First-principles data

boron carbide (B$_{13}$C$_{2}$) by r²SCAN => formation energy per atom -0.1 eV atom⁻¹
RuIr$_{2}$Te$_{6}$ (C2/m) by HSE06 => formation energy per atom -0.3 eV atom⁻¹
ZnBeO$_{2}$ (Pna2$_{1}$) by r2SCANh => formation energy per atom -2.3 eV atom⁻¹
monoclinic copper(II) oxide by r2SCAN+U => formation energy per atom -0.8 eV atom⁻¹; vs observed: formation enthalpy = -157.3 kJ/mol (tenorite, 298 K)
FeCo$_{3}$Ge (R3m) by r²SCAN => formation energy per atom -0.1 eV atom⁻¹
MgTi$_{4}$Co$_{5}$ (R$\bar{3}$m) by r²SCAN => formation energy per atom -0.3 eV atom⁻¹
BaCdGa$_{4}$O$_{8}$ (P$\bar{3}$1m) by r2SCANh => formation energy per atom -2.2 eV atom⁻¹
LiMgGe (F$\bar{4}$3m) by r²SCAN => formation energy per atom -0.2 eV atom⁻¹